First-principles data

r2SCAN gives a Zn atom (bonded to 4 O at 1.96 to 2.09 Å) in low-density a-InGaZnO4 (ρ = 5.53 g/cm³) (defect-free, quenched sample 7) (remark: such values missed their lab check; a learned potential made the glass) a ⁶⁷Zn quadrupole coupling constant (C_Q) of -26.4 MHz and an asymmetry ηQ of the quadrupole coupling tensor of 0.88.